Simulation summary

Crystal  Space group  System  Method  Result
WInO₄  P-3m1  biaxially strained by -3% in the (10-10) plane  r²SCAN  strain-induced change in total energy 7.396 meV atom⁻¹; ⟨σ_∥⟩ (tension positive) -1.948 GPa
Eu2O2Se  P-3m1  +4.5% uniaxial strain along [11-20]  PET-OMat-S (machine-learned potential)  strain-induced change in total energy 9.971 meV atom⁻¹; uniaxial normal stress (compression negative) 3.443 GPa